Calculated properties

MgSi5 (#63); r2SCAN; net magnetic moment: 0.00 μB per atom
Ba2SnO3 (#164); r2SCAN; net magnetic moment: 0.00 μB per atom
ZrTiCr2Ge2 (#31); PBEsol+DMFT at 600 K with a fixed double counting, paramagnetic; paramagnet's gap by DMFT: 0.0 eV; mass enhancement by DMFT: 2.60; electronic heat capacity coefficient γ by DMFT, per formula unit: 48.8 mJ/(mol K²); instantaneous local moment by DMFT: 2.66 μB; lasting local moment by DMFT: 1.66 μB
hübnerite (MnWO4); r2SCAN+U; formation energy: -2.25 eV per atom [measured: formation enthalpy -1305 kJ/mol (monoclinic, 298 K)]